TiW<sub>3</sub>P<sub>4</sub> (Pm) / r2SCAN meta-GGA / calculated band gap: 0.00 eV
HgPSe<sub>2</sub>S (P-1) / HSE06 hybrid DFT / calculated band gap: 2.01 eV
YHO (P-43m) / r2SCAN meta-GGA / calculated band gap: 3.45 eV; vs experiment: YHO (fcc): optical gap 3.6 eV (film, direct allowed transitions, approximate value)
CdGeP<sub>2</sub>S<sub>6</sub> (Pc) / r²SCAN+rVV10 / calculated band gap: 1.94 eV
RaPoO<sub>3</sub> (I4/mcm) / r²SCAN+rVV10 / calculated band gap: 0.00 eV
BeSc<sub>2</sub>S<sub>4</sub> (Fd-3m) / HSE06 hybrid DFT / calculated band gap: 1.43 eV
LiSr<sub>2</sub>NTe (P4/mmm) / HSE06 hybrid DFT / calculated band gap: 0.95 eV
BeTe (F-43m) / GW (G₀W₀@r²SCAN) / calculated band gap: 3.26 eV; vs experiment: band gap 2.8 eV (indirect)